Computed values

* TaAgF6 (C2/m): r²SCAN shifted to the HSE06 gap n_∞ 1.53, ε_inf 2.35, refractive index at a wavelength of 589 nm 1.55, Δn(λ → ∞) 0.018, birefringence at 589 nm 0.019, Abbe number 53
* NbS2Cl2 (C2/m): r²SCAN+rVV10 shifted to the HSE06 gap n_∞ 2.43, ε_inf 5.90, refractive index at a wavelength of 589 nm 2.58, Δn(λ → ∞) 0.226, birefringence at 589 nm 0.331, photon energy hν at the 1 per micron onset of direct absorption 2.88 eV
* C9H8S3 (P212121): r²SCAN+rVV10 shifted to the HSE06 gap n_∞ 1.97, ε_inf 3.86, refractive index at a wavelength of 589 nm 2.06, Δn(λ → ∞) 0.278, birefringence at 589 nm 0.322, Abbe number 12
* GaSCl (Pmn21): r²SCAN+rVV10 shifted to the HSE06 gap n_∞ 2.06, ε_inf 4.24, refractive index at a wavelength of 589 nm 2.12, Δn(λ → ∞) 0.045, birefringence at 589 nm 0.057, Abbe number 25
* CsInNbCl6 (C2/c): r²SCAN+rVV10 shifted to the HSE06 gap n_∞ 1.95, ε_inf 3.80, refractive index at a wavelength of 589 nm 1.93, Δn(λ → ∞) 0.199, birefringence at 589 nm 0.204, photon energy hν at the 1 per micron onset of direct absorption 1.58 eV
* HgSr2SbP (Cmc21): r²SCAN+rVV10 shifted to the HSE06 gap n_∞ 3.44, ε_inf 11.8, refractive index at a wavelength of 589 nm 3.90, Δn(λ → ∞) 0.401, birefringence at 589 nm 0.578, photon energy hν at the 1 per micron onset of direct absorption 0.67 eV
* Na2LaCO7P (P21/m): r²SCAN shifted to the HSE06 gap n_∞ 1.58, ε_inf 2.49, refractive index at a wavelength of 589 nm 1.59, Δn(λ → ∞) 0.077, birefringence at 589 nm 0.081, Abbe number 61
* PdPbCl4 (I-4m2): r²SCAN+rVV10 shifted to the HSE06 gap n_∞ 2.06, ε_inf 4.23, refractive index at a wavelength of 589 nm 2.14, Δn(λ → ∞) 0.213, birefringence at 589 nm 0.241, photon energy hν at the 1 per micron onset of direct absorption 3.19 eV
* C8H20I4N2Pb (P21/c): r²SCAN shifted to the HSE06 gap+SOC n_∞ 2.03, ε_inf 4.12, refractive index at a wavelength of 589 nm 2.32, Δn(λ → ∞) 0.099, birefringence at 589 nm 0.275, photon energy hν at the 1 per micron onset of direct absorption 1.80 eV
* SrBi2Ta2O9 (I4/mmm): r²SCAN shifted to the HSE06 gap n_∞ 2.24, ε_inf 5.02, refractive index at a wavelength of 589 nm 2.31, Δn(λ → ∞) 0.048, birefringence at 589 nm 0.053, Abbe number 26 [observed: SrBi2Ta2O9 (Cmc21): refractive index = 2.25 (film, at 1064 nm), electronic permittivity = 5.3]
* LiRhGeO4 (Imma): r²SCAN shifted to the HSE06 gap n_∞ 2.07, ε_inf 4.28, refractive index at a wavelength of 589 nm 2.12, Δn(λ → ∞) 0.113, birefringence at 589 nm 0.134, Abbe number 28
* C11H11BrN2O2 (P21): r²SCAN+rVV10 shifted to the HSE06 gap n_∞ 1.89, ε_inf 3.57, refractive index at a wavelength of 589 nm 2.02, Δn(λ → ∞) 0.562, birefringence at 589 nm 0.750, photon energy hν at the 1 per micron onset of direct absorption 2.44 eV